| formula | space group | case | theory | remark | aluminum-27 A-tensor principal value closest to zero [MHz] | principal ²⁷Al hyperfine coupling of second-largest magnitude [MHz] | aluminum-27 A-tensor principal value with the largest magnitude [MHz] |
|---|---|---|---|---|---|---|---|
| wurtzite AlN | #186 | Ir_Al defect, charge -1, spin 3/2, about C3v symmetry, nucleus: Al with 4 N at 1.85 to 1.90 Å, 3.2 Å from the atom with the most spin, mean of 3 alike | HSE06 hybrid DFT | the isotropic part lacks core polarization | 1.34 | 2.07 | 3.06 |
| theta-Al2O3 | C2/m | Si on Al's site, charge 0, spin 1/2, on the Al site with 4 O at a mean 1.77 Å, about C1 symmetry, nucleus: Al with 6 O at 1.86 to 2.00 Å, 3.29 Å from the atom with the most spin | HSE06 hybrid DFT | this charge is never the stable one; the isotropic part lacks core polarization | 45.3 | 45.3 | 51.9 |